Computed values

| Crystal | Symmetry | System | Method | Remark | Result |
|---|---|---|---|---|---|
| sinoite (Si2N2O) | - | B at the Si position, most stable configuration of each charge state | DFT (r2SCAN) | the supercell may bias an open shell's anisotropy; not checked against measurements | formation energy shift per percent of tensile biaxial (001) strain, q = +1, at EF = EV 201 meV/%; strain sensitivity of the charged-state formation energy at the VBM, q = +1, uniaxial tensile stress along [100], signed per unit tensile strain 85 meV/% |
| anatase TiO2 | I41/amd | Al on Ti's site next to N on O's site, in its lowest form at each charge | hybrid DFT (HSE06) | the supercell may bias an open shell's anisotropy; not checked against measurements | formation energy shift per percent of tensile biaxial (001) strain, q = +1, at EF = EV 5 meV/%; lowest slope of formation energy vs. tensile strain among defect orientations, uniaxial stress along [100], charge +1, Fermi level at the valence band maximum -68 meV/%; formation energy change per unit tensile strain under [100] uniaxial stress, highest value over orientations, q = +1, EF at the valence band maximum 72 meV/% |
| MgO | - | Mg monovacancy, most stable configuration of each charge state | HSEsol | the supercell may bias an open shell's anisotropy; not checked against measurements | min. slope of formation energy vs. (001) biaxial tensile strain across orientational variants of the defect, charge 0 -64 meV/%; largest (most positive or least negative) strain derivative of the formation energy among defect orientations, (001) biaxial tension, q = 0 -10 meV/%; dE_f/dε for uniaxial stress ∥ [110] (ε > 0 in tension, q = 0, min. over orientations) -30 meV/%; strain derivative of the defect formation energy for uniaxial stress along [110] (tensile strain positive), charge state 0, maximum over defect orientations -5 meV/% |
| β-Si3N4 | #176 | C-B pair (C_Si–B_Si), most stable configuration of each charge state | DD-r2SCAN | the supercell may bias an open shell's anisotropy; not checked against measurements | formation energy shift per percent of tensile biaxial (001) strain, q = +1, at EF = EV 50 meV/%; lowest slope of formation energy vs. tensile strain among defect orientations, uniaxial stress along [100], charge +1, Fermi level at the valence band maximum -37 meV/%; formation energy change per unit tensile strain under [100] uniaxial stress, highest value over orientations, q = +1, EF at the valence band maximum 95 meV/% |
| HfZrO4 | #7 | Rh at the Hf position, atomically ordered alloy, global-minimum geometry for each charge state q | DFT (r2SCAN) | the supercell may bias an open shell's anisotropy; not checked against measurements | rate of change of formation energy with (001) in-plane biaxial tensile strain at charge 0 1 meV/%; formation energy change per unit tensile strain under [100] uniaxial stress, defect charge 0 -24 meV/% |
| HfO2 | Pca21 | F on O's site next to Ti on Hf's site, in its lowest form at each charge | DD-r2SCAN | the supercell may bias an open shell's anisotropy; not checked against measurements | rate of change of formation energy with (001) in-plane biaxial tensile strain at charge 0 43 meV/%; formation energy change per unit tensile strain under [100] uniaxial stress, defect charge 0 16 meV/% |
| hexagonal La2O3 | - | vacancy-Al pair (V_O–Al_La), most stable configuration of each charge state | DFT (r2SCAN) | the supercell may bias an open shell's anisotropy; not checked against measurements | formation energy shift per percent of tensile biaxial (001) strain, q = +1, at EF = EV 222 meV/%; lowest slope of formation energy vs. tensile strain among defect orientations, uniaxial stress along [100], charge +1, Fermi level at the valence band maximum -1 meV/%; formation energy change per unit tensile strain under [100] uniaxial stress, highest value over orientations, q = +1, EF at the valence band maximum 64 meV/% |
| alpha-quartz SiO2 | - | vacancy-P pair (V_O–P_Si), most stable configuration of each charge state | DFT (r2SCAN) | the supercell may bias an open shell's anisotropy; not checked against measurements | rate of change of formation energy with (001) in-plane biaxial tensile strain at charge 0 57 meV/%; dE_f/dε for uniaxial stress ∥ [100] (ε > 0 in tension, q = 0, min. over orientations) 14 meV/%; strain derivative of the defect formation energy for uniaxial stress along [100] (tensile strain positive), charge state 0, maximum over defect orientations 39 meV/% |
| rutile SnO2 | #136 | O monovacancy, most stable configuration of each charge state | hybrid DFT (HSE06) | the supercell may bias an open shell's anisotropy; not checked against measurements | formation energy shift per percent of tensile biaxial (001) strain, q = +1, at EF = EV -15 meV/%; strain sensitivity of the charged-state formation energy at the VBM, q = +1, uniaxial tensile stress along [100], signed per unit tensile strain -3 meV/% |
| bixbyite In2O3 | Ia-3 | Br on O's site, in its lowest form at each charge | DFT (r2SCAN) | the supercell may bias an open shell's anisotropy; not checked against measurements | minimum dE_f/dε over defect orientations for biaxial tensile strain in the (001) plane, q = +2, EF at the VBM -237 meV/%; upper bound over defect orientations of the formation energy change per unit tensile biaxial strain in the (001) plane, charge +2, Fermi level at VBM -95 meV/%; lowest slope of formation energy vs. tensile strain among defect orientations, uniaxial stress along [110], charge +2, Fermi level at the valence band maximum -124 meV/%; formation energy change per unit tensile strain under [110] uniaxial stress, highest value over orientations, q = +2, EF at the valence band maximum -28 meV/% |
| InGaZnO4 | P2/m | W on In's site next to Zn on Ga's site, with its cations ordered, in its lowest form at each charge | DFT (r2SCAN) | the supercell may bias an open shell's anisotropy; not checked against measurements | formation energy shift per percent of tensile biaxial (001) strain, q = +1, at EF = EV 68 meV/%; strain sensitivity of the charged-state formation energy at the VBM, q = +1, uniaxial tensile stress along [100], signed per unit tensile strain 4 meV/% |
| corundum (Al2O3) | - | Hg at the Al position, most stable configuration of each charge state | DD-r2SCAN | the supercell may bias an open shell's anisotropy; not checked against measurements | formation energy shift per percent of tensile biaxial (001) strain, q = +1, at EF = EV -244 meV/%; strain sensitivity of the charged-state formation energy at the VBM, q = +1, uniaxial tensile stress along [100], signed per unit tensile strain -86 meV/% |
| rhombohedral LaAlO3 | #167 | La monovacancy, most stable configuration of each charge state | hybrid DFT (HSE06) | rough, as the host's stress is far from linear; the supercell may bias an open shell's anisotropy; not checked against measurements | formation energy shift per percent of tensile biaxial (001) strain, q = -1, at EF = EV 18 meV/%; lowest slope of formation energy vs. tensile strain among defect orientations, uniaxial stress along [100], charge -1, Fermi level at the valence band maximum -19 meV/%; formation energy change per unit tensile strain under [100] uniaxial stress, highest value over orientations, q = -1, EF at the valence band maximum 50 meV/% |
| beta-Ga2O3 | #12 | Cr at the Ga position, most stable configuration of each charge state | hybrid DFT (HSE06) | the supercell may bias an open shell's anisotropy; not checked against measurements | formation energy shift per percent of tensile biaxial (001) strain, q = +2, at EF = EV -15 meV/%; strain sensitivity of the charged-state formation energy at the VBM, q = +2, uniaxial tensile stress along [100], signed per unit tensile strain -4 meV/% |
| HfSiO4 | #141 | Ti at the Hf position, most stable configuration of each charge state | hybrid DFT (HSE06) | the supercell may bias an open shell's anisotropy; not checked against measurements | formation energy shift per percent of tensile biaxial (001) strain, q = -1, at EF = EV 13 meV/%; strain sensitivity of the charged-state formation energy at the VBM, q = -1, uniaxial tensile stress along [100], signed per unit tensile strain 6 meV/% |
| monoclinic ZrO2 | - | N-F pair (N_O–F_O), most stable configuration of each charge state | DD-r2SCAN | the pair may not be bound; the supercell may bias an open shell's anisotropy; not checked against measurements | formation energy shift per percent of tensile biaxial (001) strain, q = +3, at EF = EV -5 meV/%; strain sensitivity of the charged-state formation energy at the VBM, q = +3, uniaxial tensile stress along [100], signed per unit tensile strain 44 meV/% |
| argutite (GeO2) | - | Mo at the Ge position, most stable configuration of each charge state | DFT (r2SCAN) | the supercell may bias an open shell's anisotropy; not checked against measurements | rate of change of formation energy with (001) in-plane biaxial tensile strain at charge 0 -82 meV/%; formation energy change per unit tensile strain under [100] uniaxial stress, defect charge 0 -22 meV/% |
| CaF2 | #225 | H-F pair (H_i–F_i), most stable configuration of each charge state | DD-r2SCAN | the supercell may bias an open shell's anisotropy; not checked against measurements | minimum dE_f/dε over defect orientations for biaxial tensile strain in the (001) plane, q = +1, EF at the VBM -133 meV/%; upper bound over defect orientations of the formation energy change per unit tensile biaxial strain in the (001) plane, charge +1, Fermi level at VBM -98 meV/%; lowest slope of formation energy vs. tensile strain among defect orientations, uniaxial stress along [110], charge +1, Fermi level at the valence band maximum -83 meV/%; formation energy change per unit tensile strain under [110] uniaxial stress, highest value over orientations, q = +1, EF at the valence band maximum 9 meV/% |